First-principles data

Compound	Space group	System	Method	Remark	Result
ScPb2BiO6	P21/c	(010) surface, 5.8 Å film	LDA	-	calculated band gap 1.67 eV
TaNbRu6	P4/mmm	-	optB88-vdW	doubtful: it includes the strain energy of another functional's geometry	energy of mixing from NbRu3 and TaRu3 in the Pm-3m structure -0.914 meV/atom
MnS6Te2	#12	neutral interstitial tellurium (Te_i), 27-atom supercell	r2SCAN+rVV10	doubtful	net spin moment of the cell 9 μB
Ba6NPd	#12	-	r2SCAN	-	lattice constant a 7.663 Å; lattice constant b 13.64 Å; lattice constant c 7.528 Å; β of the conventional cell 108.7 °